Calculated properties

r2SCAN on HSE06 geometries run on baddeleyite-type hafnium oxide, H_i–Zr_Hf center, charge 0, spin 1/2, about C1 symmetry, nucleus: Hf with 7 O at 2.06 to 2.25 Å, 3.23 Å from the atom with the most spin (remark: hardly checked against measurements for such a metal; this charge is never the stable one; the isotropic part lacks core polarization) finished: Hf-177 isotropic HFCC = -18.0 MHz, axial part (A∥ − A_iso)/2 of the ¹⁷⁷Hf hyperfine tensor = 3.06 MHz
DD-PBE0 on HSE06 geometries run on HfZrO4 (Pc), W on Hf's site next to Y on Zr's site, polar orthorhombic phase, Hf and Zr in alternate (001) planes, charge -1, spin 1, about C1 symmetry, nucleus: Hf with 7 O at 2.03 to 2.26 Å, 3.48 Å from the atom with the most spin (remark: hardly checked against measurements for such a metal; the isotropic part lacks core polarization) finished: Hf-177 isotropic HFCC = 5.86 MHz, axial part (A∥ − A_iso)/2 of the ¹⁷⁷Hf hyperfine tensor = 0.27 MHz
HSE06 run on HfSiO4 (hafnium silicate) (I41/amd), Si_Hf–F_O center, charge +2, spin 1/2, about C1 symmetry, nucleus: Hf with 8 O at 2.05 to 2.56 Å, 2.15 Å from the atom with the most spin (remark: the isotropic part lacks core polarization) finished: Hf-177 isotropic HFCC = -15.9 MHz, axial part (A∥ − A_iso)/2 of the ¹⁷⁷Hf hyperfine tensor = 0.49 MHz